Simulation summary

formula	symmetry	case	theory	remark	result
aqueous-phase reaction of H2O with Si(SiH$_3$)$_3$-SiH$_3$ (Si cluster model) that breaks the Si-Si bond	-	microsolvated by 3 additional waters, in pure water, direct adduct-free channel, not the lowest channel located	PBE0-D3(BJ)/SMD//B3LYP-D4	this method missed its lab check	activation free energy at 25 °C (largest rise from the reactants or any earlier minimum) 151.8 kJ mol⁻¹
SiH$_4$ adsorbed on Si-terminated MnP-type RhSi(011) (axes b < a < c)	-	-	detailed balance with unit sticking on r2SCAN+rVV10//rev-vdW-DF2	the same calculation in rev-vdW-DF2 missed its lab check on binding energies	log10 k$_{des}$(200 °C) in s⁻¹ 10.1; log10 k$_{des}$(300 °C) in s⁻¹ 10.9; log10 k$_{des}$(400 °C) in s⁻¹ 11.5
alpha-Al$_2$O$_3$	R-3c, No. 167	Fe$_{Al}$ center, charge -2, spin 3/2, about C3 symmetry, nucleus: Al with 6 O at 1.83 to 1.99 Å, 3.38 Å from the atom with the most spin, mean of 3 alike	r2SCAN on HSE06 geometries	the isotropic part lacks core polarization	isotropic ²⁷Al HFCC 0.40 MHz; axial part b of the aluminum-27 hyperfine interaction (A∥ = A$_{iso}$ + 2b) 0.53 MHz
interstitial hydrogen in low-density amorphous InGaZnO$_4$ (4.75 g/cm³)	-	structure 2, 168 atoms per cell	HSE06 (relaxed in HSE06)	a learned potential made the glass; not checked against measurements; the RPA puts such levels lower in energy	level depth E$_C$ − ε(+1/-1) with each charge at its own most stable site (charge -1 limited to the hydride form) -0.63 eV; depth of the thermodynamic transition level ε(+1/-1) below the CBM, using the most stable site for each charge -0.15 eV
AlN(0001), with three F for every four top Al atoms	-	surface Al atom (bonded to 3 N, and to Cl of the adsorbate; 1.7 Å below the adsorbate-free surface's top heavy atom) beside reacted AlCl3 (split into AlCl2 (on Al and F) and Cl (on Al)), coverage 1.00 per nm²	r2SCAN+rVV10	the slab has an unscreened polarization field; other products may be lower	shortest Al–N bond length 1.88 Å; largest bond length d(Al–N) 1.91 Å; surface–adsorbate Al–Cl bond length 2.14 Å
Σ3 (110)/(114)[1-10] asymmetric tilt grain boundary in rock-salt TaC	-	-	DFT (r2SCAN)	-	minimum C–C separation 1.54 Å; minimum C-Ta internuclear distance 2.06 Å; minimum Ta–Ta separation 2.60 Å
clean Mo(110)	-	dicarbonyl(methylcyclopentadienyl)(nitrosyl)molybdenum adsorbed on a full inhibitor layer of acetic acid (bound by AcOH → C2H3O* + O* + ½ H2; 3.9 per nm²), 1.54 nm² surface unit cell	transition-state theory on rev-vdW-DF2//r2SCAN+rVV10	not checked against measurements; with estimated vibrations	activation energy for molecular desorption from the Arrhenius equation at 250 °C 0.52 eV; log10 of the molecular desorption rate constant in s⁻¹ at 150 °C 11.7; log10 of the molecular desorption rate constant in s⁻¹ at 250 °C 12.9
amorphous 1:1:4 indium-gallium-zinc oxide	-	O atom (neighbours Zn at 2.02 Å (which has 3 O), In at 2.05 Å (4 O), In at 2.07 Å (5 O); 2.37 Å from the defect) at an O vacancy holding two H (charge +1; as two H on metals; the missing O was bonded to 1 In and 3 Zn; nearest metals Zn at 1.8 Å, Zn at 1.9 Å, Zn at 2.1 Å, In at 2.6 Å and Ga at 3.2 Å)	HSE06 on r2SCAN geometries	a learned potential made the glass; this form is never the stable one in HSE06	atomic s spin population ρ$_s$ in the PAW sphere 0.006 electrons; spin-up minus spin-down p occupancy of the atom's PAW sphere 0.086 electrons
Al$_3$Ni	Pnma, No. 62	randomly placed Al atoms on Ni sites, Ni-site fraction 25%, overall site fraction 6.2/100, no phonons, direction-averaged	LDA + Kubo-Greenwood on PBEsol geometries	not checked against measurements; many defects may have changed form on relaxing; a cell changed shape, which a film might not allow	residual electrical resistivity 42.7 μΩ cm; residual electrical resistivity normalized by defect concentration 6.8 μΩ cm per % of sites
CuAl2	I4/mcm	stoichiometric crystal	RPBE + transition-state theory with r2SCAN vibrations	the same calculation in r2SCAN missed its lab check on diffusion in compounds; a lower path may exist	activation energy for net-transport (non-tracer) diffusion of Al in the basal plane at 300 °C 1.72 eV; log10 of the mass-transport (not tracer) diffusion coefficient of Al in cm²/s at 100 °C in the basal plane -24.1; log10 of the mass-transport (not tracer) diffusion coefficient of Al in cm²/s at 300 °C in the basal plane -16.1; log10 of the mass-transport (not tracer) diffusion coefficient of Al in cm²/s at 400 °C in the basal plane -13.8
excess K atom in non-crystalline InGaZnO$_4$	-	charge: +1, configurational average over supercells	DD-PBE0 on r2SCAN geometries	not checked against measurements; a learned potential made the glass; a lower path may be missing	barrier to diffuse 10 Å from its lowest-energy site 3.09 eV
OH-terminated α-cristobalite SiO$_2$(101) (single silanols, 4.9 nm⁻²)	-	ordered monolayer of the silanetriol C8H20O3Si (O-H* + R-Si(OH)3 → O-Si(OH)2R* + H2O, R = octyl), 2.45 molecules/nm², 1 per cell	BEEF-vdW on rev-vdW-DF2 geometries	not checked against measurements; the silanes aren't cross-linked	ΔE$_{rxn}$ per molecule (vs uncoated surface + gas, negative if favourable) -1.19 eV
GaN	-	Pd$_{Ga}$ center, total spin moment of 2 μB in the +1 charge state and 3 μB in the 0 charge state	r2SCAN + one-dimensional multiphonon theory with HSE06 coupling	the carrier changes its orbital on the way; from an extrapolated curve; such values missed their lab check badly, and real capture can be far faster	direct non-radiative multiphonon capture cross-section for holes at 300 K, defect initially in charge state 0 1.2e-16 cm²
bond scission of adsorbed RuO(OH) that gives RuO$_2$* and H* on ruthenium (10-11)	-	-	harmonic transition-state theory on optB88-vdW//rev-vdW-DF2	the same calculation in rev-vdW-DF2 missed its lab check on barriers	log10(k$_f$/s⁻¹) at 200 °C 4.5; log10(k$_f$/s⁻¹) at 300 °C 6.1; log10(k$_f$/s⁻¹) at 400 °C 7.2; lg(k$_{rev}$/s⁻¹) at 300 °C, site-normalised, unit coverages 2.9
amorphous 1:4:1 indium-gallium-zinc oxide	-	Ga atom (bonded to 5 O at 1.88 to 2.06 Å), defect-free, melt-quenched sample 1	r2SCAN with semicore states	such values missed their lab check; a learned potential made the glass	NQCC C_Q for Ga-71 29.3 MHz
amorphous Si3N4 with 4.3 NH2 and 4.3 NH per nm²	-	etch step (*N)2SiF2 + HCl(g) → (*N)SiClF2 + *NH (HCl breaking the Si-N back bond; once the site has reacted with 1 HF; the site also has a dative bond to *NH), at the Si that starts bonded to F at 1.64, F at 1.68, N at 1.86, N at 1.96 and N at 1.97 Å, whose 1.86 Å bond breaks, 1.16 nm² cell	r2SCAN+rVV10	one patch of a glass that a learned potential made; one site of one small amorphous model; the surface is metastable, as it has a lower form	vacuum-aligned HOMO level of the starting slab -5.22 eV; slab LUMO energy vs. vacuum before the reaction step -1.50 eV
SiF$_4$ on clean CoSi$_2$(111) with a Si-Co-Si trilayer termination	-	molecular adsorption, coverage 0.91 nm⁻²	rev-vdW-DF2	not checked against measurements; at best metastable, as a reacted form is lower in r2SCAN+rVV10	adsorption energy, defined as E(adsorbate/surface) − E(surface) − E(free adsorbate) -0.20 eV
Si dangling bond (backed by two N and one O) with Sb in place of the Si near the interface of SiO2 on Si3N4	-	0.7 angstroms inside the Si$_3$N$_4$ (amorphous) from interface 2	HISS	one site in one model; not checked against measurements	passivation reaction energy (negative if exothermic) exchanging atoms with rhombohedral Sb and Si (Fermi level at mid-gap of amorphous Si3N4) 1.30 eV
interstitial silicon within the layer of free-standing single-layer 2H-WSe$_2$	-	-	hybrid DFT (HSE06)	the same atoms are lower as another defect; such values missed their lab check	ε(0/+1) − E$_v$ -0.04 eV; E$_c$ − ε(0/+1) 2.12 eV; vacuum-referenced (+1/0) charge transition level -5.52 eV
an isolated pair of neutral Cu and Sr atoms	-	lowest electronic state found, relative to the separate atoms	scalar-relativistic PBE0	not checked against measurements	E$_{int}$ at R = 0.6 Å 993.8 eV; E$_{int}$ at R = 0.7 Å 550.8 eV; E$_{int}$ at R = 0.8 Å 311.2 eV; E$_{int}$ at R = 0.9 Å 184.6 eV; E$_{int}$ at R = 1 Å 114.1 eV; E$_{int}$ at R = 1.1 Å 72.27 eV
BN	P6$_3$mc, No. 186	prismatic stacking fault on (11-20), fault vector 1/2[1-101]	DFT (r2SCAN)	-	normal displacement across the fault (positive for expansion) 0.108 Å
gas-phase reaction BH2(NEt2) → BH2(NHEt) + C2H4	-	-	r2SCAN-D4//PBE0-D3(BJ)	not checked against measurements	ΔH$_{rxn}$ at 298 K 81.5 kJ mol⁻¹
amorphous 2:1:1 indium-gallium-zinc oxide	-	Zn atom (bonded to 3 O; 2.84 Å from the defect) at interstitial H (charge +1; as a hydroxyl; nearest metals In at 2.6 Å, In at 2.7 Å, In at 2.7 Å, Zn at 2.8 Å and Ga at 3.2 Å)	DFT (r2SCAN)	such values missed their lab check; a learned potential made the glass	⁶⁷Zn quadrupole coupling constant (C_Q) 60.3 MHz; asymmetry η$_Q$ of the quadrupole coupling tensor 0.40
CoSi	P2$_1$3, No. 198	In$_{Si}$ center	r2SCAN + defect scattering theory	not checked against measurements; only the initial slope, as a whole at.% may add far less	Δρ$_0$/c in the dilute limit 173 μΩ cm per at.%